Relaxed structures from a DFT study of these cases:
- tricarbonyl(2,3-dimethylbutadiene)ruthenium adsorbed on β-Si3N4(0001) with 6.0 Si-H and 6.0 NH per nm²
- the reaction Si-H* + Ru(dmbd)(CO)3 → Si-Ru(CO)3(dmbd·H)* (Ru(dmbd)(CO)3 = tricarbonyl(2,3-dimethylbutadiene)ruthenium) on β-Si3N4(0001) with 6.0 Si-H and 6.0 NH per nm²
- the reaction Ru(dmbd)(CO)3 → Ru(dmbd)(CO)2* + CO (Ru(dmbd)(CO)3 = tricarbonyl(2,3-dimethylbutadiene)ruthenium) on β-Si3N4(0001) with 6.0 Si-H and 6.0 NH per nm²
- the reaction N-H* + Ru(dmbd)(CO)3 → N-Ru(CO)3(dmbd·H)* (Ru(dmbd)(CO)3 = tricarbonyl(2,3-dimethylbutadiene)ruthenium) on β-Si3N4(0001) with 6.0 Si-H and 6.0 NH per nm²

They can include metastable forms and reference structures, such as a clean host or a free molecule. Learned potentials proposed many of the starting structures, and made any amorphous part.

A slab (C9H46N60O3RuSi45), relaxed in r2SCAN+rVV10 with the first 60 atoms held:
164
Lattice="13.1581 0 0 -6.5791 11.3953 0 0 0 30" pbc="T T F"
H 10.907 0.976 6
H 6.859 1.361 6
H 1.971 1.461 6
H 4.328 4.775 6
H 0.28 5.159 6
H 8.55 5.26 6
H -2.251 8.573 6
H 6.859 8.958 6
H 1.971 9.058 6
H 4.546 1.866 6.36
H -0.657 2.727 6.36
H 9.268 3.005 6.359
H -2.033 5.664 6.36
H 5.922 6.525 6.36
H 2.69 6.803 6.359
H 4.546 9.463 6.36
H -0.657 10.323 6.36
H -3.89 10.602 6.359
N 8.772 0 7.197
Si 10.487 0.212 7.197
Si 7.731 1.378 7.197
Si 1.52 2.207 7.197
N -0.203 2.392 7.197
N 4.609 2.426 7.197
N 8.752 2.779 7.197
N 2.193 3.798 7.197
Si 3.908 4.011 7.197
Si 1.152 5.177 7.197
Si 8.099 6.006 7.197
N -1.97 6.225 7.197
N 6.376 6.19 7.197
N 2.173 6.577 7.197
N -4.386 7.597 7.197
Si -2.672 7.809 7.197
Si 7.731 8.975 7.197
Si 1.52 9.804 7.197
N -0.203 9.989 7.197
N 4.609 10.023 7.197
N -4.406 10.375 7.197
N 4.386 0 8.649
N 10.985 1.02 8.649
N 1.97 1.372 8.649
N 6.782 1.406 8.649
Si 5.059 1.591 8.649
Si -1.152 2.42 8.649
Si 9.251 3.586 8.649
N -2.193 3.798 8.649
N 4.406 4.818 8.649
N 0.203 5.205 8.649
N 8.549 5.171 8.649
Si -1.52 5.39 8.649
Si 5.427 6.218 8.649
Si 2.672 7.384 8.649
N 4.386 7.597 8.649
N -2.173 8.617 8.649
N 1.97 8.969 8.649
N 6.782 9.003 8.649
Si 5.059 9.188 8.649
Si -1.152 10.017 8.649
Si -3.908 11.183 8.649
N 8.772 0 10.114
Si 10.489 0.201 10.094
Si 7.74 1.386 10.091
Si 1.51 2.21 10.095
N -0.219 2.391 10.104
N 4.616 2.413 10.103
N 8.762 2.791 10.104
N 2.193 3.798 10.111
Si 3.909 3.999 10.095
Si 1.16 5.183 10.094
Si 8.088 6.011 10.094
N -1.964 6.212 10.104
N 6.36 6.192 10.104
N 2.181 6.589 10.105
N -4.387 7.598 10.112
Si -2.67 7.799 10.094
Si 7.739 8.984 10.095
Si 1.509 9.808 10.092
N -0.218 9.988 10.102
N 4.617 10.01 10.105
N -4.399 10.389 10.104
N 10.962 1.023 11.534
N 1.98 1.389 11.534
N 6.791 1.388 11.528
N 4.385 4.818 11.536
N 0.212 5.18 11.531
N 8.562 5.19 11.534
N -2.196 8.62 11.532
N 1.984 8.988 11.531
N 6.793 8.987 11.537
Si 5.074 1.591 11.568
Si -1.16 2.407 11.568
Si 9.243 3.603 11.568
Si -1.502 5.39 11.569
Si 5.418 6.202 11.57
Si 2.662 7.398 11.57
Si 5.078 9.186 11.569
Si -1.161 10.002 11.566
Si -3.914 11.198 11.57
N 4.387 0 11.678
N -2.194 3.799 11.684
N 4.386 7.597 11.685
N -0.144 9.962 12.949
Si 10.476 0.254 13.005
Si 7.695 1.35 13
Si 1.56 2.194 13.009
N -0.147 2.362 12.953
N 4.602 2.485 12.955
N 8.696 2.742 12.953
Si 3.896 4.047 13.009
Si 1.119 5.143 13.006
Si 8.143 5.997 13.008
N 6.436 6.162 12.953
N -1.969 6.295 12.953
N 2.11 6.541 12.953
Si -2.68 7.854 13.008
Si 7.706 8.949 13.01
Si 1.56 9.793 13.002
N 4.603 10.089 12.954
N -4.453 10.34 12.957
N 8.771 0.002 13.17
N 2.193 3.797 13.157
N -4.384 7.598 13.159
H 4.51 1.91 13.784
H -0.598 2.705 13.791
H 9.207 2.974 13.795
H -1.964 5.76 13.811
H 5.98 6.485 13.796
H 2.586 6.797 13.808
H 4.554 9.531 13.797
H -0.589 10.34 13.775
H -3.937 10.575 13.796
H 6.767 1.36 14.147
H 10.942 1.037 14.175
H 2.002 1.395 14.172
H 4.366 4.836 14.171
H 0.198 5.144 14.163
H 8.586 5.196 14.172
H -2.213 8.642 14.17
H 2.022 8.99 14.154
H 6.787 8.961 14.172
O 4.496 0.162 15.411
H 8.736 1.042 15.765
O 0.148 7.573 15.757
H 3.012 10.566 15.813
C -1.347 11.034 16.126
C 0.001 8.569 16.302
H 7.486 2.095 16.447
C 8.324 1.442 16.691
H 3.171 9.043 16.7
C 3.108 10.127 16.805
H 9.095 2.06 17.166
H 4.052 10.471 17.239
Ru -0.2 10.157 17.364
C 7.905 0.37 17.649
C 1.976 10.5 17.714
H 6.21 1.462 18.392
C 6.8 0.565 18.548
C -1.57 9.507 18.521
H 1.854 8.562 18.639
C 1.463 9.572 18.685
O -2.363 9.142 19.262
H 6.89 0.276 19.589
H 1.233 9.911 19.688

A slab (C9H46N60O3RuSi45), relaxed in r2SCAN+rVV10 with the first 60 atoms held:
164
Lattice="13.1581 0 0 -6.5791 11.3953 0 0 0 30" pbc="T T F"
H 10.907 0.976 6
H 6.859 1.361 6
H 1.971 1.461 6
H 4.328 4.775 6
H 0.28 5.159 6
H 8.55 5.26 6
H -2.251 8.573 6
H 6.859 8.958 6
H 1.971 9.058 6
H 4.546 1.866 6.36
H -0.657 2.727 6.36
H 9.268 3.005 6.359
H -2.033 5.664 6.36
H 5.922 6.525 6.36
H 2.69 6.803 6.359
H 4.546 9.463 6.36
H -0.657 10.323 6.36
H -3.89 10.602 6.359
N 8.772 0 7.197
Si 10.487 0.212 7.197
Si 7.731 1.378 7.197
Si 1.52 2.207 7.197
N -0.203 2.392 7.197
N 4.609 2.426 7.197
N 8.752 2.779 7.197
N 2.193 3.798 7.197
Si 3.908 4.011 7.197
Si 1.152 5.177 7.197
Si 8.099 6.006 7.197
N -1.97 6.225 7.197
N 6.376 6.19 7.197
N 2.173 6.577 7.197
N -4.386 7.597 7.197
Si -2.672 7.809 7.197
Si 7.731 8.975 7.197
Si 1.52 9.804 7.197
N -0.203 9.989 7.197
N 4.609 10.023 7.197
N -4.406 10.375 7.197
N 4.386 0 8.649
N 10.985 1.02 8.649
N 1.97 1.372 8.649
N 6.782 1.406 8.649
Si 5.059 1.591 8.649
Si -1.152 2.42 8.649
Si 9.251 3.586 8.649
N -2.193 3.798 8.649
N 4.406 4.818 8.649
N 0.203 5.205 8.649
N 8.549 5.171 8.649
Si -1.52 5.39 8.649
Si 5.427 6.218 8.649
Si 2.672 7.384 8.649
N 4.386 7.597 8.649
N -2.173 8.617 8.649
N 1.97 8.969 8.649
N 6.782 9.003 8.649
Si 5.059 9.188 8.649
Si -1.152 10.017 8.649
Si -3.908 11.183 8.649
N 8.772 0.001 10.112
Si 10.488 0.202 10.095
Si 7.74 1.387 10.093
Si 1.509 2.21 10.095
N -0.219 2.393 10.104
N 4.616 2.413 10.103
N 8.761 2.792 10.104
N 2.193 3.798 10.113
Si 3.909 3.999 10.095
Si 1.16 5.184 10.095
Si 8.088 6.01 10.095
N -1.963 6.211 10.104
N 6.36 6.191 10.104
N 2.182 6.589 10.104
N -4.387 7.597 10.112
Si -2.67 7.798 10.093
Si 7.739 8.984 10.095
Si 1.508 9.809 10.09
N -0.218 9.989 10.102
N 4.616 10.01 10.104
N -4.398 10.389 10.104
N 10.961 1.022 11.535
N 1.981 1.389 11.535
N 6.792 1.39 11.53
N 4.386 4.816 11.536
N 0.214 5.191 11.535
N 8.561 5.19 11.534
N -2.193 8.616 11.532
N 1.981 8.987 11.527
N 6.793 8.988 11.537
Si 5.076 1.589 11.568
Si -1.162 2.406 11.569
Si 9.243 3.603 11.57
Si -1.502 5.391 11.569
Si 5.418 6.202 11.569
Si 2.663 7.4 11.568
Si 5.077 9.188 11.569
Si -1.161 10.001 11.566
Si -3.914 11.198 11.57
N -2.193 3.801 11.683
N 4.386 7.596 11.686
N -2.191 11.394 11.678
Si 10.473 0.256 13.01
Si 7.699 1.355 13.005
Si 1.559 2.195 13.01
N -0.146 2.366 12.952
N 4.598 2.482 12.955
N 8.7 2.744 12.955
Si 3.897 4.044 13.008
Si 1.123 5.146 13.008
Si 8.139 5.996 13.008
N 6.434 6.161 12.954
N -1.974 6.292 12.955
N 2.119 6.543 12.956
Si -2.685 7.852 13.005
Si 7.704 8.95 13.01
Si 1.56 9.8 12.994
N -0.145 9.955 12.952
N 4.599 10.089 12.952
N -4.451 10.339 12.957
N 8.768 0.003 13.163
N 2.193 3.799 13.161
N -4.387 7.597 13.161
H 4.501 1.905 13.782
H -0.605 2.678 13.799
H 9.202 2.969 13.804
H -2.053 5.725 13.79
H 5.979 6.486 13.797
H 2.674 6.735 13.781
H 4.556 9.534 13.798
H -0.596 10.332 13.776
H -3.922 10.562 13.791
H 2.025 8.988 14.138
H 10.947 1.038 14.173
H 2.001 1.396 14.173
H 6.769 1.371 14.151
H 4.366 4.837 14.169
H 0.206 5.162 14.172
H 8.587 5.195 14.171
H -2.218 8.644 14.163
H 6.786 8.963 14.172
O -2.042 11.382 15.356
H 0.602 8.19 15.636
H 2.503 8.975 16.138
H -1.076 8.033 16.155
C -1.226 11.313 16.167
O 8.736 1.591 16.288
C -0.041 7.998 16.494
C 7.924 0.915 16.733
H 0.156 6.976 16.837
C 2.695 9.16 17.193
H 3.424 9.967 17.277
H 3.153 8.262 17.619
C 0.174 8.951 17.632
Ru 0.048 11.173 17.57
C 1.451 9.491 17.96
H -1.918 9.113 18.104
C -0.928 9.402 18.44
C 5.844 1.06 18.752
C 1.49 10.419 19.057
H 2.427 10.942 19.211
O 5.382 1.788 19.504
H -0.827 9.452 19.518
H 0.949 10.206 19.97

A slab (C9H46N60O3RuSi45), relaxed in r2SCAN+rVV10 with the first 60 atoms held:
164
Lattice="13.1581 0 0 -6.5791 11.3953 0 0 0 30" pbc="T T F"
H 10.907 0.976 6
H 6.859 1.361 6
H 1.971 1.461 6
H 4.328 4.775 6
H 0.28 5.159 6
H 8.55 5.26 6
H -2.251 8.573 6
H 6.859 8.958 6
H 1.971 9.058 6
H 4.546 1.866 6.36
H -0.657 2.727 6.36
H 9.268 3.005 6.359
H -2.033 5.664 6.36
H 5.922 6.525 6.36
H 2.69 6.803 6.359
H 4.546 9.463 6.36
H -0.657 10.323 6.36
H -3.89 10.602 6.359
N 8.772 0 7.197
Si 10.487 0.212 7.197
Si 7.731 1.378 7.197
Si 1.52 2.207 7.197
N -0.203 2.392 7.197
N 4.609 2.426 7.197
N 8.752 2.779 7.197
N 2.193 3.798 7.197
Si 3.908 4.011 7.197
Si 1.152 5.177 7.197
Si 8.099 6.006 7.197
N -1.97 6.225 7.197
N 6.376 6.19 7.197
N 2.173 6.577 7.197
N -4.386 7.597 7.197
Si -2.672 7.809 7.197
Si 7.731 8.975 7.197
Si 1.52 9.804 7.197
N -0.203 9.989 7.197
N 4.609 10.023 7.197
N -4.406 10.375 7.197
N 4.386 0 8.649
N 10.985 1.02 8.649
N 1.97 1.372 8.649
N 6.782 1.406 8.649
Si 5.059 1.591 8.649
Si -1.152 2.42 8.649
Si 9.251 3.586 8.649
N -2.193 3.798 8.649
N 4.406 4.818 8.649
N 0.203 5.205 8.649
N 8.549 5.171 8.649
Si -1.52 5.39 8.649
Si 5.427 6.218 8.649
Si 2.672 7.384 8.649
N 4.386 7.597 8.649
N -2.173 8.617 8.649
N 1.97 8.969 8.649
N 6.782 9.003 8.649
Si 5.059 9.188 8.649
Si -1.152 10.017 8.649
Si -3.908 11.183 8.649
N 8.771 0 10.114
Si 10.488 0.2 10.094
Si 7.739 1.386 10.093
Si 1.509 2.21 10.095
N -0.219 2.392 10.104
N 4.617 2.414 10.102
N 8.761 2.791 10.104
N 2.192 3.798 10.111
Si 3.909 3.999 10.093
Si 1.16 5.183 10.094
Si 8.089 6.011 10.094
N -1.963 6.212 10.103
N 6.361 6.191 10.105
N 2.181 6.589 10.103
N -4.386 7.598 10.111
Si -2.669 7.8 10.095
Si 7.74 8.984 10.095
Si 1.507 9.808 10.093
N -0.219 9.991 10.104
N 4.616 10.009 10.105
N -4.398 10.389 10.104
N 10.961 1.021 11.533
N 1.978 1.388 11.535
N 6.791 1.389 11.532
N 4.384 4.818 11.532
N 0.212 5.186 11.533
N 8.566 5.191 11.531
N -2.193 8.619 11.534
N 1.979 8.986 11.532
N 6.793 8.984 11.536
Si 5.075 1.593 11.569
Si -1.163 2.406 11.567
Si 9.243 3.604 11.566
Si -1.503 5.39 11.567
Si 5.42 6.201 11.571
Si 2.663 7.398 11.568
Si 5.078 9.184 11.568
Si -1.162 10.005 11.569
Si -3.917 11.197 11.571
N 4.385 0.003 11.681
N -2.194 3.799 11.682
N 4.386 7.595 11.684
Si 10.477 0.252 13.005
Si 7.699 1.351 13.003
Si 1.554 2.193 13.009
N -0.151 2.362 12.954
N 4.601 2.49 12.957
N 8.698 2.743 12.951
Si 3.889 4.051 13.004
Si 1.119 5.145 13.007
Si 8.144 5.994 13.007
N 6.438 6.15 12.954
N -1.973 6.29 12.952
N 2.118 6.539 12.952
Si -2.682 7.852 13.009
Si 7.704 8.947 13.011
Si 1.558 9.791 13.003
N -0.146 9.968 12.956
N 4.603 10.086 12.952
N -4.454 10.338 12.956
N 8.772 0 13.17
N 2.187 3.795 13.158
N -4.385 7.597 13.158
H 4.45 1.897 13.763
H -0.606 2.694 13.794
H 9.186 2.996 13.801
H -2.029 5.733 13.794
H 5.971 6.386 13.819
H 2.644 6.755 13.789
H 4.559 9.531 13.796
H -0.605 10.318 13.788
H -3.93 10.563 13.794
H 10.949 1.035 14.171
H 1.997 1.395 14.172
H 6.79 1.364 14.169
H 4.343 4.857 14.157
H 0.202 5.16 14.169
H 8.602 5.194 14.165
H -2.209 8.633 14.173
H 2.013 8.984 14.158
H 6.786 8.961 14.172
O 4.29 0.088 15.376
H 1.432 10.863 15.732
H 8.98 1.267 15.836
O 6.399 4.172 15.798
C 4.838 0.724 16.165
C 6.127 3.227 16.384
H 0.249 9.775 16.48
H 9.138 2.801 16.713
C 1.102 10.427 16.674
C 9.094 1.716 16.822
H 1.913 9.792 17.045
H 10.06 1.389 17.221
Ru 5.837 1.675 17.47
C 7.338 0.066 17.703
C 8 1.327 17.771
H -0.915 10.366 18.491
C 4.419 2.328 18.583
C -0.312 11.255 18.64
H 7.915 3.25 18.73
C 7.52 2.241 18.773
O 3.594 2.694 19.286
H 6.393 0.137 19.679
H 7.321 1.889 19.778

A slab (C9H46N60O3RuSi45), relaxed in r2SCAN+rVV10 with the first 60 atoms held:
164
Lattice="13.1581 0 0 -6.5791 11.3953 0 0 0 30" pbc="T T F"
H 10.907 0.976 6
H 6.859 1.361 6
H 1.971 1.461 6
H 4.328 4.775 6
H 0.28 5.159 6
H 8.55 5.26 6
H -2.251 8.573 6
H 6.859 8.958 6
H 1.971 9.058 6
H 4.546 1.866 6.36
H -0.657 2.727 6.36
H 9.268 3.005 6.359
H -2.033 5.664 6.36
H 5.922 6.525 6.36
H 2.69 6.803 6.359
H 4.546 9.463 6.36
H -0.657 10.323 6.36
H -3.89 10.602 6.359
N 8.772 0 7.197
Si 10.487 0.212 7.197
Si 7.731 1.378 7.197
Si 1.52 2.207 7.197
N -0.203 2.392 7.197
N 4.609 2.426 7.197
N 8.752 2.779 7.197
N 2.193 3.798 7.197
Si 3.908 4.011 7.197
Si 1.152 5.177 7.197
Si 8.099 6.006 7.197
N -1.97 6.225 7.197
N 6.376 6.19 7.197
N 2.173 6.577 7.197
N -4.386 7.597 7.197
Si -2.672 7.809 7.197
Si 7.731 8.975 7.197
Si 1.52 9.804 7.197
N -0.203 9.989 7.197
N 4.609 10.023 7.197
N -4.406 10.375 7.197
N 4.386 0 8.649
N 10.985 1.02 8.649
N 1.97 1.372 8.649
N 6.782 1.406 8.649
Si 5.059 1.591 8.649
Si -1.152 2.42 8.649
Si 9.251 3.586 8.649
N -2.193 3.798 8.649
N 4.406 4.818 8.649
N 0.203 5.205 8.649
N 8.549 5.171 8.649
Si -1.52 5.39 8.649
Si 5.427 6.218 8.649
Si 2.672 7.384 8.649
N 4.386 7.597 8.649
N -2.173 8.617 8.649
N 1.97 8.969 8.649
N 6.782 9.003 8.649
Si 5.059 9.188 8.649
Si -1.152 10.017 8.649
Si -3.908 11.183 8.649
N 8.771 0.001 10.112
Si 10.488 0.202 10.094
Si 7.738 1.387 10.095
Si 1.51 2.21 10.095
N -0.218 2.392 10.103
N 4.616 2.413 10.104
N 8.76 2.792 10.104
N 2.193 3.797 10.111
Si 3.91 3.999 10.095
Si 1.161 5.183 10.094
Si 8.087 6.011 10.094
N -1.964 6.212 10.104
N 6.36 6.192 10.105
N 2.181 6.589 10.105
N -4.386 7.598 10.114
Si -2.669 7.799 10.093
Si 7.74 8.984 10.093
Si 1.509 9.809 10.093
N -0.218 9.988 10.102
N 4.616 10.011 10.103
N -4.397 10.388 10.104
N 10.963 1.022 11.533
N 1.981 1.388 11.534
N 6.792 1.391 11.535
N 4.383 4.819 11.536
N 0.212 5.179 11.531
N 8.562 5.191 11.533
N -2.193 8.618 11.532
N 1.98 8.988 11.532
N 6.792 8.987 11.532
Si 5.075 1.592 11.571
Si -1.16 2.405 11.567
Si 9.244 3.603 11.567
Si -1.501 5.388 11.567
Si 5.414 6.203 11.568
Si 2.66 7.4 11.571
Si 5.075 9.188 11.568
Si -1.158 10.003 11.569
Si -3.913 11.198 11.569
N 4.388 -0.001 11.681
N -2.193 3.799 11.682
N 4.384 7.598 11.684
Si 10.475 0.256 13.007
Si 7.701 1.356 13.009
Si 1.561 2.195 13.009
N -0.145 2.362 12.952
N 4.6 2.486 12.956
N 8.7 2.749 12.953
Si 3.896 4.049 13.011
Si 1.119 5.144 13.008
Si 8.137 5.995 13.006
N 6.433 6.164 12.952
N -1.973 6.29 12.952
N 2.107 6.544 12.954
Si -2.68 7.85 13.003
Si 7.7 8.949 13.003
Si 1.564 9.8 13.004
N -0.144 9.964 12.956
N 4.604 10.09 12.952
N -4.453 10.337 12.956
N 8.772 0.007 13.158
N 2.192 3.798 13.158
N -4.386 7.597 13.17
H 4.533 1.92 13.793
H -0.601 2.688 13.794
H 9.214 2.977 13.794
H -1.997 5.741 13.802
H 5.974 6.478 13.796
H 2.545 6.83 13.819
H 4.53 9.527 13.789
H -0.582 10.39 13.763
H -3.919 10.557 13.788
H 10.946 1.043 14.169
H 2.001 1.395 14.173
H 6.789 1.371 14.172
H 4.367 4.837 14.172
H 0.197 5.149 14.165
H 8.58 5.194 14.171
H -2.214 8.631 14.17
H 2.035 9.004 14.157
H 6.773 8.959 14.157
O 4.498 0.044 15.364
H -4.479 8.508 15.736
H -3.391 6.785 15.844
O 0.417 7.58 15.811
C -1.802 10.651 16.157
C -0.27 8.287 16.392
H -4.814 10.092 16.458
H -2.133 5.896 16.724
C -4.685 9.03 16.67
C -3.056 6.468 16.831
H 7.515 8.659 17.05
H 9.343 5.79 17.234
Ru -1.475 9.318 17.468
C -3.619 8.817 17.701
C -2.854 7.616 17.776
H -3.738 10.818 18.476
C -3.266 9.854 18.632
C -0.207 10.231 18.579
H -1.147 6.737 18.745
C -1.825 7.583 18.781
O 0.516 10.769 19.284
H -3.087 9.614 19.673
H -2.032 7.938 19.782

A slab (C9H46N60O3RuSi45), relaxed in r2SCAN+rVV10 with the first 60 atoms held:
164
Lattice="13.1581 0 0 -6.5791 11.3953 0 0 0 30" pbc="T T F"
H 10.907 0.976 6
H 6.859 1.361 6
H 1.971 1.461 6
H 4.328 4.775 6
H 0.28 5.159 6
H 8.55 5.26 6
H -2.251 8.573 6
H 6.859 8.958 6
H 1.971 9.058 6
H 4.546 1.866 6.36
H -0.657 2.727 6.36
H 9.268 3.005 6.359
H -2.033 5.664 6.36
H 5.922 6.525 6.36
H 2.69 6.803 6.359
H 4.546 9.463 6.36
H -0.657 10.323 6.36
H -3.89 10.602 6.359
N 8.772 0 7.197
Si 10.487 0.212 7.197
Si 7.731 1.378 7.197
Si 1.52 2.207 7.197
N -0.203 2.392 7.197
N 4.609 2.426 7.197
N 8.752 2.779 7.197
N 2.193 3.798 7.197
Si 3.908 4.011 7.197
Si 1.152 5.177 7.197
Si 8.099 6.006 7.197
N -1.97 6.225 7.197
N 6.376 6.19 7.197
N 2.173 6.577 7.197
N -4.386 7.597 7.197
Si -2.672 7.809 7.197
Si 7.731 8.975 7.197
Si 1.52 9.804 7.197
N -0.203 9.989 7.197
N 4.609 10.023 7.197
N -4.406 10.375 7.197
N 4.386 0 8.649
N 10.985 1.02 8.649
N 1.97 1.372 8.649
N 6.782 1.406 8.649
Si 5.059 1.591 8.649
Si -1.152 2.42 8.649
Si 9.251 3.586 8.649
N -2.193 3.798 8.649
N 4.406 4.818 8.649
N 0.203 5.205 8.649
N 8.549 5.171 8.649
Si -1.52 5.39 8.649
Si 5.427 6.218 8.649
Si 2.672 7.384 8.649
N 4.386 7.597 8.649
N -2.173 8.617 8.649
N 1.97 8.969 8.649
N 6.782 9.003 8.649
Si 5.059 9.188 8.649
Si -1.152 10.017 8.649
Si -3.908 11.183 8.649
N 8.772 -0.001 10.112
Si 10.488 0.201 10.094
Si 7.739 1.385 10.093
Si 1.508 2.211 10.095
N -0.219 2.392 10.104
N 4.617 2.414 10.102
N 8.76 2.79 10.104
N 2.193 3.798 10.111
Si 3.909 4 10.093
Si 1.16 5.184 10.094
Si 8.089 6.011 10.093
N -1.964 6.212 10.103
N 6.361 6.192 10.104
N 2.182 6.589 10.104
N -4.386 7.598 10.111
Si -2.67 7.799 10.095
Si 7.739 8.984 10.095
Si 1.508 9.807 10.095
N -0.219 9.99 10.104
N 4.616 10.009 10.104
N -4.399 10.389 10.103
N 10.961 1.021 11.534
N 1.978 1.389 11.535
N 6.79 1.386 11.531
N 4.384 4.821 11.532
N 0.212 5.184 11.533
N 8.564 5.19 11.53
N -2.194 8.618 11.534
N 1.981 8.986 11.536
N 6.793 8.987 11.535
Si 5.076 1.591 11.566
Si -1.163 2.405 11.568
Si 9.24 3.601 11.568
Si -1.504 5.387 11.566
Si 5.421 6.203 11.57
Si 2.664 7.399 11.569
Si 5.077 9.187 11.569
Si -1.162 10.004 11.569
Si -3.917 11.197 11.569
N 4.385 0.002 11.681
N 10.963 3.797 11.682
N 4.387 7.596 11.686
Si 10.473 0.254 13.007
Si 7.698 1.347 13.005
Si 1.556 2.195 13.007
N -0.149 2.363 12.955
N 4.604 2.495 12.951
N 8.69 2.744 12.952
Si 3.89 4.054 13.002
Si 1.119 5.146 13.007
Si 8.146 5.995 13.006
N 6.438 6.153 12.954
N -1.975 6.287 12.95
N 2.118 6.538 12.953
Si -2.68 7.849 13.008
Si 7.705 8.948 13.008
Si 1.555 9.794 13.008
N -0.148 9.964 12.954
N 4.604 10.089 12.953
N -4.453 10.338 12.956
N 8.77 -0.001 13.16
N 2.189 3.796 13.154
N -4.385 7.598 13.158
H 4.474 1.916 13.769
H -0.602 2.697 13.796
H 9.164 3.006 13.806
H -2.029 5.73 13.793
H 5.981 6.454 13.805
H 2.628 6.768 13.796
H 4.55 9.53 13.795
H -0.612 10.288 13.793
H -3.902 10.537 13.781
H 10.943 1.038 14.172
H 2.004 1.398 14.172
H 6.782 1.353 14.167
H 4.349 4.85 14.164
H 0.203 5.159 14.17
H 8.61 5.198 14.161
H -2.206 8.624 14.172
H 2 8.996 14.175
H 6.786 8.958 14.17
O -2.207 11.23 15.296
O 6.648 3.874 15.691
C 4.453 0.762 15.975
C 5.847 3.224 16.184
O 1.986 3.715 16.607
C 2.968 3.154 16.776
Ru 4.581 2.202 17.203
H 0.2 10.998 18.241
H -1.394 10.237 18.303
H 7.841 1.417 18.381
H 3.186 0.096 18.615
H 7.721 3.162 18.636
C 3.728 1.007 18.843
C -0.74 10.961 18.79
C 5.162 0.899 18.892
C 5.881 2.126 18.987
C 7.379 2.19 18.993
C 5.086 3.326 19.029
H 5.628 4.262 18.951
H 3.207 1.671 19.522
H 4.209 3.376 19.663
H -0.527 10.582 19.794
H 7.746 2.071 20.017
